K₂CdThTe₂S₂ (P2/m, No. 10) was studied in PET-MAD-S 1.6+D3(BJ) (machine-learned potential) (remark: doubtful: the cell and its end members may not have kept one structure), where its K₂CdThTe₄–K₂CdThS₄ mixing energy (P2/m endmembers as reference) equals -8.425 meV per atom.